monoclinic ordered Rb₁.₅Na₀.₅AgAs (Pm, #6) by r²SCAN+rVV10 shifted to the HSE06 gap → long-wavelength limit of the optical refractive index n∞ 2.64, ε_inf 6.97, index of refraction at 589 nm 3.52, birefringence in the long-wavelength limit 0.457, birefringence Δn at 589 nm 1.087, lowest photon energy with direct absorption coefficient α_dir ≥ 1 μm⁻¹ 1.81 eV